Calculations on trimethylgallium adsorbed on a full inhibitor layer of aniline (bound by aniline + OH* → C6H6N* + H2O; 4.2 per nm²) on a-HfO2 slab with 6.7 surface OH per nm² (supercell area of 1.19 nm²) with transition-state theory on r2SCAN+rVV10 (remark: not checked against measurements; one patch of a glass that a learned potential made; with estimated vibrations) yield an Arrhenius E_a for molecular desorption at 250 °C of 0.45 eV, a log10(A_des / s⁻¹) for molecular desorption at 250 °C of 16.1, a log10 of the rate coefficient for molecular desorption in s⁻¹ at 150 °C of 10.7, a log10 of the rate coefficient for molecular desorption in s⁻¹ at 250 °C of 11.7 and a log10 of the rate coefficient for molecular desorption in s⁻¹ at 350 °C of 12.4.
Calculations on the initial uptake of bis(ethylcyclopentadienyl)ruthenium with no inhibitor on Si0.5Ge0.5(100)-(2×1), with one H on each dimer atom versus methylated amorphous SiO2 (a model of SiOCH), with 2.8 Si-CH3 and 1.4 OH per nm² (precursor at 10 Pa) with transition-state theory on r2SCAN+rVV10 (no better than guessing on published processes) (remark: this method missed its lab check on sticking probabilities; first steps on ideal surfaces, not a film's selectivity; one patch of a glass that a learned potential made; the limits are for a further step that takes 1 s or no time; the slab may have a lower form; this approach missed its lab check on selectivity; uptake on SiOCH may be too high) yield a lower bound on the uptake rate ratio of hydrogen-terminated SiGe to SiOCH at 150 °C (in orders of magnitude) of -2.6 and an upper limit of log10(uptake rate on H-terminated SiGe / uptake rate on SiOCH) at 150 °C of 1.3.
With transition-state theory on rev-vdW-DF2//r2SCAN+rVV10, we obtain for the reaction NiCp2 → Ni(C5H5)* + C5H5* (NiCp2 = bis(cyclopentadienyl)nickel) at a full inhibitor layer of (dimethylamino)trimethylsilane (bound by SiMe3(NMe2) → SiC5H14N* + ½ H2; 1.9 per nm²) on clean (0001) facet of Ru (1.57 nm² periodic slab, gas held at 10 Pa) (remark: not checked against measurements; from a constrained structure, not a true saddle; the inhibitors move aside, over an unknown barrier; the top may be a constrained point on the way into the layer; with estimated vibrations) a log10 of the surface reaction rate constant relative to the adsorbed state, k in s⁻¹, T = 250 °C of 2.9.
Calculations on the reaction Hf(NMe2)4 → Hf(NMe2)3* + NMe2* (Hf(NMe2)4 = tetrakis(dimethylamido)hafnium) on clean c-TaN(100), distorted (supercell area of 1.54 nm²) with RPBE//r2SCAN+rVV10 (remark: r2SCAN+rVV10 missed its lab check on barriers; a structure isn't fully relaxed; includes a rearrangement of the surface; its electronic state is in doubt; the ideal slab's distortion is peculiar to this cell) yield a transition-state energy relative to the adsorbed state of 0.80 eV.
Calculations on the reaction [C4H12NSi]* + Ru(tmm)(CO)3 → [C4H12NSi]Ru(tmm)(CO)2* + CO (Ru(tmm)(CO)3 = tricarbonyl(trimethylenemethane)ruthenium) at a full inhibitor layer of bis(dimethylamino)dimethylsilane (bound by SiMe2(NMe2)2 + H* → SiC4H12N* + C2H7N; 2.0 per nm²) on amorphous MoO3 with an OH density of 4.1 nm⁻², as a model of native Mo oxide (supercell area of 1.46 nm²) with rev-vdW-DF2//r2SCAN+rVV10 (remark: not checked against measurements; an unconfirmed saddle; one patch of a glass that a learned potential made) yield a ΔE‡ relative to the separated reactants of 1.27 eV and a transition-state energy relative to the adsorbed state of 1.71 eV.
With transition-state theory on r2SCAN+rVV10, we obtain for the reaction Hf(NMe2)4 → C8H23HfN4* + H* (by C-H scission; Hf(NMe2)4 = tetrakis(dimethylamido)hafnium) at a full inhibitor layer of octylphosphonic acid (bound by OctPO3H2 → PC8H18O3* + ½ H2; 5.4 per nm²), less one molecule per cell, on clean (110) facet of W (1.48 nm² periodic slab, gas held at 10 Pa) (remark: not checked against measurements; from a constrained structure, not a true saddle; the final products' energy is unknown; the inhibitors move aside, over an unknown barrier; the reference layer relaxed to a lower form; with estimated vibrations) a log10 of the net rate per site in s⁻¹ at 150 °C, for this reaction in the absence of competing ones of -75.4, a log10 of the net rate per site in s⁻¹ at 250 °C, for this reaction in the absence of competing ones of -62.3 and a log10 of the net rate per site in s⁻¹ at 350 °C, for this reaction in the absence of competing ones of -53.4.
With r2SCAN+rVV10, we obtain for the reaction [C6H6N]* + MoO2Cl2 → Cl* + [C6H6N]MoO2Cl at a full inhibitor layer of aniline (bound by aniline → C6H6N* + ½ H2; 3.0 per nm²) on clean (111) facet of Rh (supercell area of 0.99 nm²) (remark: an unconfirmed saddle; r2SCAN+rVV10's magnetism here may be an artefact) an atoms-in-molecules (AIM) charge of the reacting Rh atom at the transition state of 0.29 e, an atoms-in-molecules (AIM) charge of the reacting N atom at the transition state of -1.09 e, an atoms-in-molecules (AIM) charge of the reacting Mo atom at the transition state of 2.46 e and an atoms-in-molecules (AIM) charge of the reacting Cl atom at the transition state of -0.50 e.
Calculations on the reaction Ru(chd)(CO)2* + H2 → Ru(chd)(CO)2(H2) (which leaves the surface) on β-Si3N4(0001) with 6.0 OH and 6.0 NH per nm², carrying the product of Ru(chd)(CO)3 → Ru(chd)(CO)2* + CO (1.50 nm² periodic slab, gas held at 10 Pa) with transition-state theory on HSE06-D3(BJ)//r2SCAN+rVV10 (remark: not checked against measurements; the reference surface relaxed to a lower form; the slab has a lower form) yield a log10 of the net rate per site in s⁻¹ at 150 °C, for this reaction in the absence of competing ones of -0.4, a log10 of the net rate per site in s⁻¹ at 250 °C, for this reaction in the absence of competing ones of 0.5, a log10 of the net rate per site in s⁻¹ at 350 °C, for this reaction in the absence of competing ones of 1.2 and a log10 of the net rate per site in s⁻¹ at 450 °C, for this reaction in the absence of competing ones of 1.6.